Calculated properties

[AM05] CuPtSb [F-43m] (remark: doubtful: it includes the strain energy of another functional's geometry): formation energy per atom = -0.1 eV per atom
[DFT-PBEsol] trigonal MgZn3SSe3 [P3m1]: formation energy per atom = -0.8 eV per atom
[r2SCAN+SOC] orthorhombic La5P4As [Immm] (remark: doubtful: it includes the strain energy of another functional's geometry): formation energy per atom = -1.8 eV per atom
[MACE-MPA-0 (machine-learned potential)] MnFeCoPd8 [Cm]: formation energy per atom = -0.1 eV per atom
[DFT-PBEsol] cubic Pt4Se3S [Pm-3m]: formation energy per atom = 0.0 eV per atom
[DFT (LDA)] orthorhombic CsSnF3 [Pnma] (remark: doubtful: it includes the strain energy of another functional's geometry): formation energy per atom = -2.6 eV per atom
[RPA@r2SCAN] tetragonal TaV5Cr2 [I4/mmm] (remark: doubtful: it includes the strain energy of another functional's geometry): formation energy per atom = 0.0 eV per atom
[DFT-r2SCAN] trigonal Sn4TeS7 [P3m1] (remark: doubtful: it includes the strain energy of another functional's geometry): formation energy per atom = -0.4 eV per atom
[vdW-DF-C09] rhombohedral Cu3Si2 [R-3m] (remark: doubtful: it includes the strain energy of another functional's geometry): formation energy per atom = 0.1 eV per atom
[DFT-PBEsol] cubic SnPtGe [F-43m]: formation energy per atom = -0.4 eV per atom
[r2SCAN+D3(BJ)] monoclinic InAl2Ga3Se5S [Cm]: formation energy per atom = -0.7 eV per atom
[PBEsol+D3(BJ)] orthorhombic Cd4SeTe3 [Amm2] (remark: doubtful: it includes the strain energy of another functional's geometry): formation energy per atom = -0.3 eV per atom